{"compound": "2H-WSe2", "space_group": "P63/mmc", "system": "N on Se's site next to Re on W's site, 2H polytype, at the measured lattice, charge 0, Cs symmetry, local vibrational mode: the highest of 4", "method": "RPBE", "ν_harm [cm⁻¹]": 557}
{"compound": "amorphous In-Ga oxide (In:Ga = 3:1)", "system": "In atom (bonded to 6 O; to 5 O without the defect; 3.62 Å from the defect) at an O vacancy with one H 3.2 Å away (charge -1; as H on metal; the missing O was bonded to 4 In; the metals nearest to the vacant site are In at 1.8 Å, In at 1.8 Å, In at 2.4 Å, In at 3.8 Å and In at 3.8 Å)", "method": "r2SCAN", "remark": "not checked against measurements; a learned potential made the glass; metals trap two of the electrons, and in HSE06 such forms are almost never as stable as charge +1; without the cell's charged background, about 0.2 eV higher per unit of positive charge; with the core hole its sign may differ", "In 1s binding energy shift without final-state effects, relative to the In average in the defect-free film [eV]": -0.59, "defect-induced initial-state shift in the In 1s binding energy of the same atom [eV]": -0.70}
{"compound": "amorphous La2Si2O7 network", "system": "reaction Si-O + H2S → Si-SH + H-O of one molecule with one Si-O bond, one reaction site chosen for a low transition state: 1.61 Å bond, attacked Si 4-fold coordinated by O, leaving O linked to 1 Si and 2 La, making angles of 99° and 109° with the bond", "method": "rev-vdW-DF2 on r²SCAN+rVV10 geometries", "remark": "not checked against measurements; a learned potential made the glass; other bonds change too; the search is unsure in glasses with a metal", "ΔE(free molecule + empty glass → pre-reaction complex) [eV]": 1.17}
{"compound": "single Na atom adsorbed on Ir(111)", "method": "RPBE", "remark": "the same calculation in r2SCAN+rVV10 missed its lab check on metal adatoms", "adatom adsorption energy E_ads (gas-phase atom as zero, negative if bound) [eV]": -2.348}
{"compound": "wurtzite gallium nitride", "system": "defect pair of a manganese atom occupying a gallium lattice site and a fluorine atom occupying a nitrogen lattice site, lowest-energy configuration for each charge state", "method": "r2SCAN", "remark": "not checked against measurements", "lowest principal value of the defect elastic dipole, q = +1, Fermi energy at the valence-band maximum (expansion positive) [eV]": 8.0, "middle of the three eigenvalues of the elastic dipole P, charge state q = +1, Fermi level pinned at the VBM, P > 0 for expansion [eV]": 11.1, "elastic dipole tensor, max. principal value (q = +1, EF at VBM, > 0 for expansion) [eV]": 11.7}
{"compound": "an intermediate of the gas-phase protolysis PtF6 + HI → PtF5I + HF", "system": "triplet, whose only reacting bonds are the old Pt-F and the new H-F", "method": "ωB97X-D3(BJ)", "Pt–F distance (bond broken in the reaction) [Å]": 2.12, "Pt–F Mayer BO (bond cleaved in the reaction)": 0.33, "H–I distance (bond broken in the reaction) [Å]": 5.16, "H–I Mayer BO (bond cleaved in the reaction)": 0.00, "Pt-I bond distance (bond that forms during the reaction) [Å]": 3.40, "platinum-iodine bond order from Mayer analysis for the bond that the reaction forms": 0.00}
{"compound": "α-Ga2O3", "space_group": "R-3c", "system": "Rh on Ga's site", "method": "DD-RSH-CAM", "zero-phonon transition energy for electron capture by the q = +1 defect [eV]": 3.65, "E_rel (e⁻ capture at q = +1) [eV]": 0.90, "avg. phonon energy (e⁻ capture at q = +1) [meV]": 79, "lower-bound Huang-Rhys factor for capture of an electron by the defect with charge +1": 11.4, "classical activation energy for non-radiative electron capture by a centre of charge +1 [eV]": 2.11, "peak photon energy emitted if electron capture by the +1 charge state is radiative [eV]": 2.75}
{"compound": "extra Sr atom in phosphosilicate glass with one P to eight Si", "system": "averaged over cells with only the lowest-energy site of each counted", "method": "PBEsol on r²SCAN geometries", "remark": "not checked against measurements; the glass is a bond-switching model; a charge between them is left out, as it didn't stay on the guest", "transition level ε(2+/0) measured from the VBM [eV]": 2.94}
{"compound": "titanium", "space_group": "P6_3/mmc", "system": "Cr substituting for Ti at the unstable stacking fault for 1/3[-12-10] slip on (10-10)", "method": "PBEsol on r²SCAN geometries", "remark": "not checked against measurements; this method finds another magnetic state", "segregation energy at the site closest to the fault plane (negative = bound) [eV]": -0.051}
{"compound": "wz-GaN:Sr,Si with 25% Sr and 25% Si as percentages of all cation sites", "system": "zero stress, one Ga24Sr12Si12N48 special quasirandom structure (SQS)", "method": "LDA", "remark": "not checked against measurements", "a-axis length [Å]": 3.311, "c-axis length [Å]": 5.219}
{"compound": "zinc-blende indium phosphide", "system": "rhenium atom occupying an indium lattice site, spin state with total moment 2 μB for defect charge +2 and 1 μB for defect charge +1", "method": "r2SCAN", "remark": "such values missed their lab check", "relaxation energy in charge state +2, from the equilibrium geometry of charge state +1 [eV]": 0.09, "electron–phonon coupling strength (Huang–Rhys factor) in charge state +2, from the geometry of charge state +1": 4.3, "accepting-mode phonon energy ħΩ for charge state +2, along the +2/+1 configuration coordinate [meV]": 17, "relaxation energy in charge state +1, from the equilibrium geometry of charge state +2 [eV]": 0.09, "electron–phonon coupling strength (Huang–Rhys factor) in charge state +1, from the geometry of charge state +2": 4.4, "accepting-mode phonon energy ħΩ for charge state +1, along the +2/+1 configuration coordinate [meV]": 18}
{"compound": "transition state of the gas-phase protolysis MoO2I2 + (CH3)2NNH2 → MoO2(CH3N(CH3)NH)I + HI", "system": "singlet reaction channel", "method": "ωB97X-D3(BJ)", "breaking Mo–I bond length [Å]": 4.05, "Mayer bond order of the breaking Mo–I bond": 0.08, "breaking H–N bond length [Å]": 1.11, "Mayer bond order of the breaking H–N bond": 0.66, "length of the developing molybdenum–nitrogen bond [Å]": 2.12, "Mayer's bond order for the nascent molybdenum-nitrogen bond": 0.99}
{"compound": "N on O's site with added H near the interface of amorphous Al2O3 on β-Ga2O3(-201)", "system": "at a depth of 3.3 Å inside the β-Ga2O3, measured from interface 1", "method": "HSE06", "remark": "one site in one model; the passivant doesn't stay bonded at the defect; its depth differs with its charge", "total spin magnetic moment (q = +4) [μB]": 2, "peak single-atom spin from Hirshfeld population analysis, on N, in the +4 charge state [μB]": 1.18}
{"compound": "otherwise hydrogen-saturated 2×1 germanium (001) surface", "system": "band of the antisymmetric deformation of GeH3 bonded to Ge (4 modes per cell) at the reacting site after the step Ge2H6(g) → GeH3* + GeH3* (at the two atoms of one dimer (bare Ge and bare Ge)), 2.6 nm² supercell", "method": "r²SCAN+rVV10", "remark": "the product may have lower forms", "ω_harm (lowest mode of the band) [cm⁻¹]": 875, "upper end of the band's harmonic frequency range [cm⁻¹]": 880}
{"compound": "reaction Hf(CH3O)(MeCp)2(NH3)* → Hf(CH3O)(MeCp)2* + NH3* on Hf/N-terminated HfN(100)", "method": "harmonic transition-state theory on RPBE//rev-vdW-DF2", "log10 of the rate constant of the forward reaction in s⁻¹ at 200 °C": 5.7, "log10 of the rate constant of the forward reaction in s⁻¹ at 300 °C": 6.9, "log10 of the rate constant of the forward reaction in s⁻¹ at 400 °C": 7.7, "log10(k_rev/s⁻¹) at 300 °C, per site at unit coverages": -0.3}
{"compound": "substrate-free ultrathin HfO2 film (polar orthorhombic Pmn21 parent phase, (100) orientation, 8 cation layers)", "system": "orientation given for a 3.4 × 5.1 × 3.8 Å bulk cell, each surface carrying 3 adsorbed H2O per 39 Å²", "method": "r²SCAN+rVV10", "remark": "not checked against measurements", "mean cation–H2O bond distance for 1-fold coordinated H2O at the surface [Å]": 2.34, "average Bader charge on surface H2O species coordinated to 1 metal atom [e]": -0.01}